With r²SCAN, we obtain for the F-Ba pair (F$_{\mathrm{i}}$–Ba$_{\mathrm{Hf}}$) in m-hafnium oxide (O site (3 × Hf, 2.04–2.14 Å), q = -3) a Bader charge of one O atom 1.3 Å from the defect center of -1.28 e, a Bader charge of one Hf atom 2.2 Å from the defect center of 2.63 e, a Bader charge of one Hf atom 2.4 Å from the defect center of 2.61 e, a Bader charge of one O atom 2.7 Å from the defect center of -1.28 e, an average Bader charge of 2 O atoms 2.9 Å from the defect center of -1.33 e and a net Bader charge of one oxygen atom located 3.0 Å from the center of the defect, for the lower-valued of 2 kinds of site there of -1.35 e.